PBEsol+D3(BJ) predicts that InGa3Te2SeS in Cm, monoclinic (remark: doubtful: it includes the strain energy of another functional's geometry) has an energy of mixing from In4Te2SeS and Ga4Te2SeS in the Cm structure of 31.17 meV/atom.

LDA gives In3GaTe2SeS in Cm, monoclinic (remark: doubtful: it includes the strain energy of another functional's geometry) an energy of mixing from In4Te2SeS and Ga4Te2SeS in the Cm structure of -3.050 meV/atom.